First-principles data

At the r²SCAN with HSE06 band edges level, Sr incorporated on the Ti sublattice in tetragonal perovskite BaTiO₃ (under the most favourable growth conditions for the dopant, Δμ_Sr = -5.08 eV and Δμ_Ti = -8.88 eV relative to the elemental phases) (remark: the perfect host is probably unstable at 0 K; not checked against measurements) shows an E_f(q = 0, EF = E_VBM) of 3.43 eV, an E_f(q = -2, EF = E_VBM) of 4.73 eV and a formation energy with the Fermi level at midgap of 1.42 eV.
According to r²SCAN+rVV10 with HSE06 band edges, Bi incorporated on the Cd sublattice in hexagonal CdS (under the most favourable growth conditions for the dopant, Δμ_Bi = 0 eV and Δμ_Cd = -0.81 eV relative to the elemental phases) (remark: not checked against measurements) has an E_f(q = +2, EF = E_VBM) of -0.50 eV, an E_f(q = +1, EF = E_VBM) of -0.63 eV and a formation energy with the Fermi level at midgap of 0.49 eV.